First-principles data

CdZnSr4Ge4O2S12 [P-4] by r²SCAN → CBM effective mass 0.29 m₀
In3Te2 [R-3m], (11-20)-oriented surface, 6.5 Å film by HSE → DOS near EF (about ±0.2 eV) 0.207 states/eV per atom
La2Ru2Al [C2/c] by MACE-MPA-0 (machine-learned potential) → bulk elastic modulus 84 GPa
HgCd4S3Te2 [Cm], neutral Cd-site vacancy (V_Cd) (next to 3 S and 1 Te), 30-atom cell by MS-PBEl (remark: doubtful: the moment doesn't fit the electron count, so bands are partly filled on this k-mesh) → total magnetic moment per cell 0.756 μ_B, maximum local spin moment 0.063 μ_B
Al3Fe4Ta [P4/mmm] by r²SCAN+rVV10 → DOS near EF (about ±0.4 eV) 0.655 states/eV per atom, near-EF spin polarization -21.71 %, maximum local spin moment 2.048 μ_B
Hf2Se3 [P21/m] by r²SCAN+D3(BJ) → DOS near EF (about ±0.2 eV) 0.239 states/eV per atom
Cr2La2C3 [C2/m], substitutional Mo on the Cr site (Mo_Cr), 1 in 8 by HISS → DOS near EF (about ±0.4 eV) 0.405 states/eV per atom
In5Ag [I4/mcm], substitutional Cd on the In site (Cd_In) (9-fold site), 1 in 20 by GAM (remark: doubtful: it includes the strain energy of another functional's geometry) → energy of substitution -0.04 eV
GaAlTe2 [Cm] by r²SCAN+D3(BJ) → bulk elastic modulus 25 GPa
In2Cu2Sb [C2/m] by LDA → DOS near EF (about ±0.2 eV) 0.351 states/eV per atom
chalcopyrite GaCuTe2 by GGA-PBEsol → E_form -0.25 eV/atom [experiment: formation enthalpy -168.2 kJ/mol]
V5TaC6 [C2/m], (010)-oriented surface, 13.3 Å film by HSEsol → vacuum work function 4.44 eV
AlCdSbSe [R3m], (11-20)-oriented surface, 6.5 Å film by HSE → calculated band-gap energy 1.58 eV
Ag5HfMg4 [P4/mmm] by HSE → DOS near EF (about ±0.2 eV) 0.374 states/eV per atom
Y3Au2Ge4 [C2/m], (001) surface, 16.0 Å film by r²SCAN-L → DOS near EF (about ±0.2 eV) 0.380 states/eV per atom
Ga3Cs2 [Fmmm], neutral interstitial F atom (F_i), 30-atom cell by HSE → calculated maximum bandgap in the neighbourhood of the Fermi energy 0.412 eV, calculated energy gap between occupied and unoccupied states 0.000 eV
MoTa3 [I4/mmm], (100)-oriented surface, 4.6 Å film by GGA-PBEsol → vacuum work function 4.65 eV
Ni2Sc2O7 [Fd-3m] by DD-r²SCANH → calculated maximum bandgap in the neighbourhood of the Fermi energy 1.716 eV, calculated energy gap between occupied and unoccupied states 1.716 eV
A15 IrNb3 by PBEsol+DMFT → largest local d moment surviving at long times in the paramagnet 0.071 μ_B, maximum equal-time d-shell moment 1.719 μ_B
ZnPS3 [R-3] by BEEF-vdW → cell volume per atom 21.6 Å3/atom
HfN [P63/mmc] by HSE → DOS near EF (about ±0.2 eV) 0.224 states/eV per atom
Ga8P3As4Sb [Pm] by TASK → calculated maximum bandgap in the neighbourhood of the Fermi energy 1.257 eV, calculated energy gap between occupied and unoccupied states 1.257 eV
Co2Nb2SiGe [P-4m2] by revTPSS → cell volume per atom 14.7 Å3/atom
Rh2ZrHf3 [P4mm], substitutional Ta on the Hf site (Ta_Hf) (next to 5 Hf, 4 Rh and 4 Zr), 1 in 12 by GAM → DOS near EF (about ±0.4 eV) 0.789 states/eV per atom
CrAs2 [C2/m], (100) surface, 3.8 Å film by PBEsol+DMFT → largest local d moment surviving at long times in the paramagnet 2.311 μ_B, maximum equal-time d-shell moment 2.810 μ_B
Pd3In2S2 [R-3m], Se substituting for S, 1 in 8 by AM05 (remark: doubtful: it includes the strain energy of another functional's geometry) → energy of substitution 0.05 eV
Au6GeBi2 [P-3m1], (0001)-oriented surface, 17.4 Å film by HSE03 → vacuum work function 4.62 eV
Al5RhTi [P4/mmm], neutral Rh-site vacancy (V_Rh), 28-atom cell by HSE → DOS near EF (about ±0.4 eV) 0.324 states/eV per atom
CrNiMo2B2 [Pnc2] by GGA-PBEsol → cell volume per atom 10.4 Å3/atom
Hf2Si [I4/mcm], substitutional Al on the Si site (Al_Si), 1 in 8 by HSE → DOS near EF (about ±0.4 eV) 0.349 states/eV per atom
Mg2Hf2Pt3 [R-3m], (10-11) surface, 11.7 Å film by rev-vdW-DF2 → DOS near EF (about ±0.2 eV) 0.441 states/eV per atom
PtPdSe2O6 [P-1] by rev-vdW-DF2 → cell volume per atom 15.2 Å3/atom